Computed values

TM gives a neutral vacancy on the selenium sublattice (site 5 of 5) in Sn2Hf3Se5Te5 (P1, #1) (30-atom cell, from the pure elements) (remark: doubtful: it includes the strain energy of another functional's geometry) a formation energy E_f of 3.46 eV.